First-principles data

the aqueous cleavage of the Si-Cl bond of Si(SiH3)3-Cl (a cluster model of silicon after a halogen's etch) by acid hydrolysis with H3O⁺ (4 further explicit waters, etchant at 1 mol/L, associative path) was studied in ωB97M-V/SMD//B3LYP-D4 (remark: this method missed its lab check; probably too high, as the hydronium must stay beside the bond), where its largest free energy barrier at 25 °C measured from the reactants or any preceding minimum equals 50.9 kJ mol⁻¹, its per-bond log10 TST rate (rate in s⁻¹) for 1 M etchant at T = 25 °C equals 3.9 and its log10 k_Eyring (second order, per bond, k in L mol⁻¹ s⁻¹, dilute limit, 25 °C) equals 3.9.

Si–Si oxidation by HO2⁻(aq) in silicon modeled as the Si(SiH3)F2-SiH3 cluster (1 further explicit water, etchant at 1 mol/L, multistep oxidation) was studied in DLPNO-CCSD(T)/CBS//B3LYP-D4 plus ωB97M-V/SMD solvation (remark: this method missed its lab check; with so few waters the barrier may be far off), where its largest free energy barrier at 25 °C measured from the reactants or any preceding minimum equals 24.7 kJ mol⁻¹ and its per-bond log10 TST rate (rate in s⁻¹) for 1 M etchant at T = 25 °C equals 8.5.

Within ωB97M-V/SMD//B3LYP-D4, Si cluster model Si(SiH3)3-H undergoing Si-H oxidation by aqueous HO2⁻ (2 more waters included explicitly, 1 mol dm⁻³ etchant, oxidation proceeds stepwise) (remark: this method missed its lab check; probably too high, as this functional overestimates saddles with a long O-O bond) is found to have a largest free energy barrier at 25 °C measured from the reactants or any preceding minimum of 98.5 kJ mol⁻¹, a per-bond log10 TST rate (rate in s⁻¹) for 1 M etchant at T = 25 °C of -4.5 and a log10 k_Eyring (second order, per bond, k in L mol⁻¹ s⁻¹, dilute limit, 25 °C) of -4.5.

Within ωB97M-V/C-PCM//B3LYP-D4, acidic Si-O hydrolysis of SiF3-OZr(OH)3 (Zr silicate cluster) with H3O⁺(aq) (associative pathway, 3 additional explicit waters, etchant concentration 1 mol/L) (remark: this method missed its lab check; the metal has fewer neighbors than in many solids, so may react far more easily than its film; the metal may hold too few waters; forms with a further bridge, which can be much lower, were left out) is found to have a largest free energy barrier at 25 °C measured from the reactants or any preceding minimum of 67.7 kJ mol⁻¹ and a per-bond log10 TST rate (rate in s⁻¹) for 1 M etchant at T = 25 °C of 0.9.

Within PBE0-D3(BJ)/SMD//B3LYP-D4, the cleavage of the W–O bond by HCl in water for the WO2(OH)-OWO2OH cluster model of WO3 (3 extra explicit H2O, [etchant] = 1 M (pre-associated), not the lowest path found, metal first coordinates the incoming group) (remark: this method missed its lab check; the metal has fewer neighbors than in many solids, so may react far more easily than its film; the metal may hold too few waters; ωB97M-V's barriers on metals are below measured ones; forms with a further bridge, which can be much lower, were left out) is found to have a largest free energy barrier at 25 °C measured from the reactants or any preceding minimum of 47.5 kJ mol⁻¹.

low-k OSG Si-O scission by OH⁻(aq) with N(CH3)4⁺(aq) (cluster model Si(OSiH3)(CH3)2-OSiH3) (extra explicit H2O: 3, etchant: 1 mol/L, preassociated, mechanism: associative) was studied in ωB97M-V/SMD//B3LYP-D4 (remark: this method missed its lab check), where its largest free energy barrier at 25 °C measured from the reactants or any preceding minimum equals 57.3 kJ mol⁻¹ and its log10(k_Eyring/s⁻¹) per bond at 25 °C with 1 mol/L pre-associated etchant equals 2.7.

Within ωB97M-V/SMD//B3LYP-D4, the aqueous cleavage of the Si-C bond of Si(OH)3-CH3 (a cluster model of a low-k organosilicate) by HF (1 further explicit water, etchant at 1 mol/L, associative path) (remark: this method missed its lab check) is found to have a largest free energy barrier at 25 °C measured from the reactants or any preceding minimum of 163.1 kJ mol⁻¹, a per-bond log10 TST rate (rate in s⁻¹) for 1 M etchant at T = 25 °C of -15.8 and a log10 k_Eyring (second order, per bond, k in L mol⁻¹ s⁻¹, dilute limit, 25 °C) of -15.8.

Within PBE0-D3(BJ)/SMD//B3LYP-D4, the aqueous cleavage of the Ge-Si bond of Ge(OH)3-SiH3 (a cluster model of SiGe) by water (helped by H3PO4) (3 further explicit waters, etchant at 1 mol/L, direct path with no adduct) (remark: this method missed its lab check; ωB97M-V's barriers for Ge and SiGe are far above those from measured etch rates) is found to have a largest free energy barrier at 25 °C measured from the reactants or any preceding minimum of 171.9 kJ mol⁻¹ and a per-bond log10 TST rate (rate in s⁻¹) for 1 M etchant at T = 25 °C of -17.3.

Within DLPNO-CCSD(T)/CBS//B3LYP-D4 plus ωB97M-V/SMD solvation, the aqueous-phase reaction of F⁻ with SiH(GeH3)(OH)-H (SiGe cluster model) that breaks the Si-H bond (3 additional explicit H₂O, etchant at 1 mol L⁻¹, alternative pathway (associative) rather than the lowest found) (remark: this method missed its lab check; rough, as a constrained structure stands in for a saddle) is found to have a largest free energy barrier at 25 °C measured from the reactants or any preceding minimum of 98.0 kJ mol⁻¹.

Within LC-ωPBE-D3(BJ)/SMD//B3LYP-D4, Si–C acid hydrolysis by H3O⁺(aq) in SiC or SiCO modeled as a SiF3-CH2CH2SiH3 cluster (associative pathway, 3 additional explicit waters, etchant concentration 1 mol/L) (remark: this method missed its lab check; probably too high, as the hydronium must stay beside the bond) is found to have a largest free energy barrier at 25 °C measured from the reactants or any preceding minimum of 179.0 kJ mol⁻¹ and a per-bond log10 TST rate (rate in s⁻¹) for 1 M etchant at T = 25 °C of -18.6.

Within ωB97M-V/SMD//B3LYP-D4, the H3PO4-assisted Ge-Si hydrolysis step in aqueous etching of SiGe (modeled by the Ge(SiH3)2(OH)-SiH3 cluster) (3 additional explicit water molecules, 1 M etchant, direct pathway without adduct formation) (remark: this method missed its lab check; ωB97M-V's barriers for Ge and SiGe are far above those from measured etch rates) is found to have a largest free energy barrier at 25 °C measured from the reactants or any preceding minimum of 174.2 kJ mol⁻¹, a per-bond log10 TST rate (rate in s⁻¹) for 1 M etchant at T = 25 °C of -17.7 and a log10 k_Eyring (second order, per bond, k in L mol⁻¹ s⁻¹, dilute limit, 25 °C) of -17.7.

Within PBE0-D3(BJ)/SMD//B3LYP-D4, Si–O bond cleavage in Si(OH)2F-OSiH3 (a cluster model of SiO2) by F⁻ in aqueous solution (associative pathway, 6 additional explicit waters, etchant concentration 1 mol/L) (remark: this method missed its lab check) is found to have a largest free energy barrier at 25 °C measured from the reactants or any preceding minimum of 59.6 kJ mol⁻¹ and a per-bond log10 TST rate (rate in s⁻¹) for 1 M etchant at T = 25 °C of 2.3.

the reaction SiH2(SiH3)-SiH3 + F⁻ (Si-Si cleavage, aqueous, Si cluster model) (associative pathway, 4 additional explicit waters, etchant concentration 1 mol/L) was studied in PBE0-D3(BJ)/SMD//B3LYP-D4 (remark: this method missed its lab check), where its largest free energy barrier at 25 °C measured from the reactants or any preceding minimum equals 111.5 kJ mol⁻¹ and its per-bond log10 TST rate (rate in s⁻¹) for 1 M etchant at T = 25 °C equals -6.7.

low-k OSG Si-O scission by HF2⁻(aq) with NH4⁺(aq) (cluster model Si(CH3)(OH)2-OSi(OH)3) (explicit solvation by 3 extra waters, 1 molar etchant in preassociated form, associative channel, distinct from the lowest channel identified) was studied in ωB97M-V/C-PCM//B3LYP-D4 (remark: this method missed its lab check), where its largest free energy barrier at 25 °C measured from the reactants or any preceding minimum equals 64.1 kJ mol⁻¹.

Within LC-ωPBE-D3(BJ)/SMD//B3LYP-D4, the Ge-H bond cleavage of cluster Ge(GeH3)3-H (Ge model) by OH⁻(aq) with N(CH3)4⁺(aq) (direct reaction with 1 M pre-associated etchant without forming an adduct, 3 extra explicit solvent waters) (remark: this method missed its lab check; ωB97M-V's barriers for Ge and SiGe are far above those from measured etch rates) is found to have a largest free energy barrier at 25 °C measured from the reactants or any preceding minimum of 117.3 kJ mol⁻¹ and a log10(k_Eyring/s⁻¹) per bond at 25 °C with 1 mol/L pre-associated etchant of -7.8.

Within DLPNO-CCSD(T)/CBS//B3LYP-D4 plus ωB97M-V/SMD solvation, OH⁻ attack on an In(OH)2(H2O)-AsH2 cluster representing InAs with In–As bond rupture in aqueous medium (with 1 more explicit water and 1 M etchant, by hydrolysis) (remark: this method missed its lab check; the metal has fewer neighbors than in many solids, so may react far more easily than its film; the metal may hold too few waters; with so few waters the barrier may be far off; ωB97M-V's barriers on metals are below measured ones) is found to have a largest free energy barrier at 25 °C measured from the reactants or any preceding minimum of 108.0 kJ mol⁻¹ and a per-bond log10 TST rate (rate in s⁻¹) for 1 M etchant at T = 25 °C of -6.1.

Within ωB97M-V/SMD//B3LYP-D4, the cleavage by aqueous H3PO4 of the Nb–N bond in a NbO(OH)2-NHNbO(OH)2 cluster modeling the oxidized surface of niobium nitride (extra explicit waters: 3, etchant: 1 M, path: new group binds to the metal first) (remark: this method missed its lab check; the metal has fewer neighbors than in many solids, so may react far more easily than its film; the metal may hold too few waters; ωB97M-V's barriers on metals are below measured ones; forms with a further bridge, which can be much lower, were left out) is found to have a largest free energy barrier at 25 °C measured from the reactants or any preceding minimum of 28.9 kJ mol⁻¹ and a per-bond log10 TST rate (rate in s⁻¹) for 1 M etchant at T = 25 °C of 7.7.

the aqueous cleavage of the Ti-N bond of TiF3-NH2 (a cluster model of the oxidised surface of a nitride of Ti) by HF2⁻ (3 further explicit waters, etchant at 1 mol/L, an alternative to the lowest path found, a path on which the metal first binds the new group) was studied in PBE0-D3(BJ)/SMD//B3LYP-D4 (remark: this method missed its lab check; the metal has fewer neighbors than in many solids, so may react far more easily than its film; the metal may hold too few waters; ωB97M-V's barriers on metals are below measured ones), where its largest free energy barrier at 25 °C measured from the reactants or any preceding minimum equals 55.8 kJ mol⁻¹.

H3O⁺-assisted B–O bond scission by aqueous H3PO4 in the B(OH)F–OSi(OH)3 cluster model of borosilicate glass (extra explicit H2O: 3, etchant: 1 mol/L, preassociated, mechanism: associative) was studied in r²SCAN-D4/SMD//B3LYP-D4 (remark: this method missed its lab check), where its largest free energy barrier at 25 °C measured from the reactants or any preceding minimum equals 50.6 kJ mol⁻¹ and its log10(k_Eyring/s⁻¹) per bond at 25 °C with 1 mol/L pre-associated etchant equals 3.9.

aqueous hydrolysis of the Si-O bond joining Si(C2H5)(CH3)2 and OSiH3 in a silylated-oxide or low-k-film cluster model, with water as the only reagent (adduct-free direct route in pure H₂O, 3 explicit waters in addition to the reactants) was studied in LC-ωPBE-D3(BJ)/SMD//B3LYP-D4 (remark: this method missed its lab check), where its largest free energy barrier at 25 °C measured from the reactants or any preceding minimum equals 137.2 kJ mol⁻¹ and its log10 of the Eyring rate constant per bond (s⁻¹) in pure water at 25 °C equals -11.3.

Si–N bond cleavage in water of the SiON model cluster Si(OSiH3)2(NH2)–NHSiH3 by HF with added HCl (extra explicit H2O: 3, etchant: 1 mol/L, preassociated, mechanism: associative) was studied in LC-ωPBE-D3(BJ)/SMD//B3LYP-D4 (remark: this method missed its lab check; probably overstates the barrier, as another protonated group would leave first; another path, with a much lower barrier, may be taken instead; ωB97M-V's Si-N barriers are far below those from measured etch rates), where its largest free energy barrier at 25 °C measured from the reactants or any preceding minimum equals 38.5 kJ mol⁻¹ and its log10(k_Eyring/s⁻¹) per bond at 25 °C with 1 mol/L pre-associated etchant equals 6.0.

Within r²SCAN-D4/SMD//B3LYP-D4, the reaction SiF3-SiH(SiH3)2 + F⁻ (Si-Si cleavage, aqueous, Si cluster model) (associative pathway, 3 additional explicit waters, etchant concentration 1 mol/L) (remark: this method missed its lab check) is found to have a largest free energy barrier at 25 °C measured from the reactants or any preceding minimum of 48.8 kJ mol⁻¹ and a per-bond log10 TST rate (rate in s⁻¹) for 1 M etchant at T = 25 °C of 4.2.

the aqueous cleavage of the Si-O bond of Si(OH)2F-OSiH3 (a cluster model of SiO2) by HF2⁻ (4 further explicit waters, etchant at 1 mol/L, associative path) was studied in ωB97M-V/SMD//B3LYP-D4 (remark: this method missed its lab check), where its largest free energy barrier at 25 °C measured from the reactants or any preceding minimum equals 28.9 kJ mol⁻¹, its per-bond log10 TST rate (rate in s⁻¹) for 1 M etchant at T = 25 °C equals 7.7 and its log10 k_Eyring (second order, per bond, k in L mol⁻¹ s⁻¹, dilute limit, 25 °C) equals 7.7.

Within ωB97M-V/C-PCM//B3LYP-D4, the aqueous cleavage of the Ge-H bond of Ge(SiH3)3-H (a cluster model of SiGe) by HF with H3O⁺ (3 further explicit waters, etchant at 1 mol/L, its parts already together, direct path with no adduct) (remark: this method missed its lab check; ωB97M-V's barriers for Ge and SiGe are far above those from measured etch rates) is found to have a largest free energy barrier at 25 °C measured from the reactants or any preceding minimum of 149.0 kJ mol⁻¹ and a log10(k_Eyring/s⁻¹) per bond at 25 °C with 1 mol/L pre-associated etchant of -13.3.